Simulation summary

PBEsol on HSE06 geometries run on 4H-SiC, platinum interstitial, 4H polytype, charge -1, spin 1/2, about C1 symmetry, nucleus: Si with 4 C at 1.84 to 1.89 Å, 2.98 Å from the atom with the most spin (remark: rough, as it's sensitive to the k-mesh; the isotropic part lacks core polarization) finished: ²⁹Si isotropic hf coupling (Axx + Ayy + Azz)/3 = -21.9 MHz, ²⁹Si anisotropic HFCC A_aniso (A∥ = A_iso + 2A_aniso) = -1.45 MHz
DD-PBE0 on HSE06 geometries run on Si, lithium–platinum complex (Li_{i}–Pt_{Si}), charge -1, spin 1, about Cs symmetry, nucleus: Si with 4 Si at 2.35 to 2.37 Å, 3.7 Å from the atom with the most spin, mean of 2 alike (remark: the ground state is unsure; sensitive to the k-mesh; rough, as it's sensitive to the k-mesh; the isotropic part lacks core polarization) finished: ²⁹Si isotropic hf coupling (Axx + Ayy + Azz)/3 = -17.8 MHz, ²⁹Si anisotropic HFCC A_aniso (A∥ = A_iso + 2A_aniso) = -1.89 MHz
r²SCAN on HSE06 geometries run on beta-Si3N4 (P6_3/m, hexagonal), palladium atom occupying a silicon lattice site, charge -1, spin 3/2, about Cs symmetry, nucleus: Si with 4 N at 1.68 to 1.75 Å, 2.96 Å from the atom with the most spin (remark: the ground state is unsure; the isotropic part lacks core polarization) finished: ²⁹Si isotropic hf coupling (Axx + Ayy + Azz)/3 = 2.55 MHz, ²⁹Si anisotropic HFCC A_aniso (A∥ = A_iso + 2A_aniso) = 0.39 MHz